BeCd₂ZnS₄ (No. 160) by PET-OMat-S (machine-learned potential) → lowest zone-center optical phonon frequency (negative if imaginary) 35.93 cm-1
Ca4Zn3Sn (R-3m) by HSE12s → density of states N(E) averaged over approximately E_F ± 0.4 eV 0.528 states/eV per atom
TaPd₂(010) surface (No. 71), 7.7 Å thick by r2SCAN → workfunction 4.47 eV
TiCuGeSi (P4/nmm), (100) surface, 3.6 Å film by LDA → density of states N(E) averaged over approximately E_F ± 0.2 eV 0.476 states/eV per atom
FeCoGa (I4mm), (100) surface, 4.3 Å film by r2SCAN → net magnetization 1.58 Bohr magnetons per atom
TaMo₄S₁₀ (No. 8), neutral vacant S site (site 5 of 10), supercell size: 30 atoms by HSE06+D3(BJ) → density of states N(E) averaged over approximately E_F ± 0.4 eV 0.177 states/eV per atom
Al2GeS (I-42d), (110) surface, 7.9 Å film by EV93 → electron affinity (EA) 3.77 eV
Mn4Co8Zn3In (Pm-3m) by r2SCAN (remark: doubtful) → modulus of rigidity (Hill average) 68.35 GPa, E_VRH 174.1 GPa, highest Γ-point phonon frequency of the simulation cell 281.1 cm-1, orbital moment of the most magnetic element 0.008 μ_B, mixing energy relative to MnCo₂Zn and MnCo₂In in the Fm-3m structure 7.603 meV per atom, ν (Hill average) 0.274